First-principles data

adsorbate-free Co (0001) facet, surface Co atom (bonded to 9 Co, and to B of the adsorbate; level with the adsorbate-free surface's top heavy atom) beside the adsorbed product of the step B2H6 → H* + B2H5* (B2H6 dissociates at its B-H bond), areal coverage of 1.19 per square nanometer by PBEsol ΔSCF on r2SCAN+rVV10 geometries (remark: its lab check passed, but had no case like this; its calibration, in a metal, may not carry over; the product may have lower forms; about the mean of a spin-split line) => Co 2p3/2 core-level binding energy relative to EF (calibrated against one experimental peak) 778.23 eV